DFT results

Crystal	Symmetry	System	Method	Remark	Result
CoNiAl	#156	-	PBE	doubtful: it includes the strain energy of another functional's geometry	formation energy -0.14 eV atom⁻¹
Ta2NbC3	#71	(010) slab, 4.5 Å thin film	PET-OMat-S (machine-learned potential)	-	specific surface energy 1.42 J/m²